Computed values

| crystal | space group | system | functional | remark | total (electronic + ionic) dielectric constant | measured |
|---|---|---|---|---|---|---|
| potassium rubidium scandium telluride KRb2Sc3Te6 | Cm | - | GGA-PBEsol | doubtful | 16.3 | - |
| rocksaline MgMoN$_{2}$ | - | (10$\bar{1}$0) in-plane biaxial strain of +4.5%, no out-of-plane cell relaxation | r²SCAN | - | 18.2 | - |
| F$_{6}$RaSn | R$\bar{3}$ | - | r2SCAN+D3(BJ) | - | 7.8 | - |
| Bi3SbO2Se4 | Cm | - | r²SCAN | - | 78.5 | - |
| BiCa$_{2}$O$_{6}$Sb | R$\bar{3}$ | at p = 2 GPa | GGA-PBEsol | - | 22.1 | - |
| CsRb4AgO2Te | P4/mmm | - | r2SCAN+D4 | - | 7.6 | - |
| GaVO$_{4}$ (gallium orthovanadate) | I$\bar{4}$ | - | GGA-PBEsol | - | 5.6 | - |
| ordered MgHf$_{0.5}$Ti$_{0.5}$O$_{3}$ | R3 | - | GGA-PBEsol | - | 21.9 | - |
| IrNaS$_{2}$ | P$\bar{3}$m1 | - | r2SCAN+D3(BJ)-ATM | - | 10.4 | - |
| Be2SeTe | P-4m2 | - | SG4 | - | 8.4 | - |
| Ba3Sr3As2PBr3 | Cm | - | r²SCAN | - | 12.3 | - |
| ordered Cd$_{0.25}$Hg$_{0.75}$F$_{2}$ | Pm | - | GGA-PBEsol | doubtful | 15.2 | - |
| AgO$_{2}$S$_{2}$VZn | C2 | - | r²SCAN | - | 11.5 | - |
| Ca2CN2I2 | C2/m | - | GGA-PBEsol | - | 6.8 | - |
| AgMgNaS$_{4}$Sn | I$\bar{4}$ | - | r²SCAN | - | 7.1 | - |
| HgKSbSr | F$\bar{4}$3m | - | GGA-PBEsol | doubtful | 31.7 | - |
| K$_{3}$SeTaTe$_{3}$ | R3m | - | GGA-PBEsol | doubtful | 9.3 | - |
| AgBa$_{2}$CuO$_{3}$ | Cm | - | r²SCAN | - | 10.4 | - |
| LiO$_{6}$PbScSn | R3 | - | GGA-PBEsol | - | 16.7 | - |
| GaMg$_{2}$N$_{4}$P | Pmn2$_{1}$ | -0.8% isotropic strain within the (001) plane | r²SCAN | - | 8.5 | - |
| 2H-carborundum | P6$_{3}$mc | shear strain of +2.25% between the [11$\bar{2}$0] and [1$\bar{1}$00] directions | r²SCAN | - | 10.0 | unstrained SiC (6H, P63mc): static permittivity = 9.7 |
| AlP$_{3}$SiSr | P2$_{1}$ | - | GGA-PBEsol | - | 14.0 | - |
| ordered CsLiCdSe$_{1.5}$S$_{0.5}$ | C2 | - | GGA-PBEsol | - | 10.7 | - |
| AlGaO$_{3}$ | Cm | - | GGA-PBEsol | doubtful: it relaxed to a cell whose proportions differ from the given one's by over 8% | 6.0 | - |